NbS2Se2V (space group P-3m1), non-spin-polarized by PBEsol => calculated band gap 0.00 eV